| formula | system | functional | remark | reaction Gibbs energy ΔrG at 25 °C [kJ mol⁻¹] |
|---|---|---|---|---|
| H3PO4 + Sn(OH)3(OGa(OH)2(H2O)) → Sn(OH)3(OP(O)(OH)2) + Ga(OH)3(H2O) (aqueous phase) | non-ionized species at 1 mol·L⁻¹ in pure water, solvent not modeled explicitly | PBE0-D3(BJ)/SMD//B3LYP-D4 | checked against only a few measurements | -5.0 |